DFT results

We ran MACE-MPA-0 (machine-learned potential) on BSb (F-43m) and found that its empirically predicted hardness H<sub>V</sub> is 9.120 GPa, its polycrystalline longitudinal sound velocity is 6.099 km s⁻¹, its speed of sound (shear waves, polycrystal) is 3.197 km s⁻¹ and its Debye temperature from elastic wave velocities is 401.6 K.
When Ge<sub>2</sub>Bi<sub>2</sub>Te<sub>5</sub> (R3m, rhombohedral) is calculated with rev-vdW-DF2, the unit cell dimension a is 4.287 Å, the unit-cell parameter c is 54.00 Å, the volumetric mass density is 6.962 g/cm³ and the mean nearest-neighbour distance is 2.990 Å. In the lab, Ge2Bi2Te5 (trigonal, P-3m1) shows a density of 7.28 g/cm³ (87 K, from X-ray cell).
When Sr<sub>2</sub>BN<sub>2</sub>Br (R-3m, rhombohedral) (-1% (0001) biaxial strain) is calculated with revPBE+D3(BJ), the electron effective mass is 0.39 m_0.
We ran optB88-vdW on hcp Hf (P63/mmc) (remark: without LO-TO splitting) and found that its highest optical phonon frequency at Γ is 80 cm⁻¹.
We ran PBE+U on the cadmium zinc sulfide CdZnS<sub>2</sub> (P3m1, trigonal) (+3% (0001) biaxial strain) and found that its m<sub>h</sub>* (harmonic average over directions) is 0.433 m_0.
When intermetallic LuCuSn (P6<sub>3</sub>mc, hexagonal) (+1.6% (10-10) biaxial strain) is calculated with PBEsol, the density of states within about 0.2 eV of the Fermi energy is 0.154 states/eV per atom, the strain energy per atom is 4.800 meV per atom and the average in-plane stress (tensile positive) is 2.550 GPa.
When Ge<sub>5</sub>Si<sub>11</sub> (Pm, monoclinic) is calculated with PBE (remark: doubtful: the gap is so narrow that the bands may be inverted), the m<sub>h</sub>* (harmonic average over directions) is 0.187 m_0.
We ran MACE-MPA-0 (machine-learned potential) on VCo<sub>3</sub>GeSi<sub>3</sub> (R3, rhombohedral) and found that its Voigt–Reuss–Hill shear modulus is 90.30 GPa, its isotropic Young's modulus in the Voigt–Reuss–Hill (VRH) scheme is 234.5 GPa, its elastic modulus C<sub>11</sub> is 316.1 GPa, its elastic modulus C<sub>12</sub> is 136.5 GPa, its elastic modulus C<sub>13</sub> is 133.0 GPa and its elastic modulus C<sub>33</sub> is 310.8 GPa.
We ran PBE+U on the terbium chromium manganese oxide Tb<sub>2</sub>CrMnO<sub>6</sub> (P2<sub>1</sub>/c, monoclinic) (remark: 4f levels left out) and found that its calculated E<sub>g</sub> sampled on the k-grid (possibly larger than the full-zone gap, set to 0 when less than 0.1 eV) is 0.99 eV.
We ran rigid-ion Morse (force field) on brookite (TiO<sub>2</sub>) (-4.5% biaxial strain in (001), no Poisson relaxation) and found that its strain energy per atom is 74.48 meV per atom and its average in-plane stress (tensile positive) is -27.02 GPa.
We ran PBEsol on FePI (Pmn2<sub>1</sub>, orthorhombic) (uniaxial strain ε = -1% along [010]) (remark: doubtful) and found that its unit-cell parameter b is 5.054 Å, its shortest I nearest-neighbour distance is 2.564 Å and its maximum first-shell I–neighbour separation r<sub>max</sub> is 2.830 Å.
We ran WC on NiAs-type CrTe (P63/mmc) (-1% uniaxial strain along [11-20]) and found that its density of states within about 0.2 eV of the Fermi energy is 0.494 states/eV per atom, its average Fermi velocity is 3.780 10⁵ m/s, its spin polarization around the Fermi energy is 57.32 % and its highest spin magnetic moment among all atomic sites is 3.735 μ_B. As measured, unstrained CrTe (NiAs type, P63/mmc) has an ordered moment of 2.45 μB (for Cr).